Computed values

formula & symmetry & system & theory & result \\
\hline
Cs$_4$CrTe$_4$ & #121 & (110) surface plane, 10.6 Å film & GGA-PBEsol & theoretical band gap 0.47 eV \\
Hf$_2$V$_3$Fe & #166 & Ta$_{\mathrm{Hf}}$ defect, 1 in 8 & LAK & density of electronic states g(E) within roughly 0.4 eV on either side of the Fermi level 0.877 states/eV per atom \\